| compound | symmetry | system | functional | cleavage energy [J m-2] |
|---|---|---|---|---|
| 3R-TaS2 | R3m | sheet, 1 layer | PBE+D3(BJ) | 0.54 |